Calculated properties

Within r2SCAN meta-GGA, tetragonal Mg4Rh3Zn (I4/mmm, #139) is found to have a C11 of 210 GPa, a C12 of 39.0 GPa, a C13 of 81.4 GPa, a C33 of 163 GPa, a C44 of 75.2 GPa and a C66 of 29.0 GPa.

Within r2SCAN meta-GGA, monoclinic Ca8Pt2Sn (C2/m, #12) is found to have a free-carrier plasma frequency of 2.38 eV, a Fermi velocity v_F (rms) of 3.80 ×10⁵ m/s, a product of electrical resistivity ρ and carrier mean free path λ of 34.6 ×10⁻¹⁶ Ω m², a smallest intraband plasma frequency of 1.74 eV, a highest plasma frequency ω_p in any direction of 2.87 eV and a best-axis ρλ of 24.0 ×10⁻¹⁶ Ω m².